Computed values

Sb$_{2}$Se$_{2}$Te (R-3m), under biaxial strain of +1% in the (0001) plane by DFT-LDA -> lowest zone-center optical phonon frequency (negative if imaginary) 59.69 cm^-1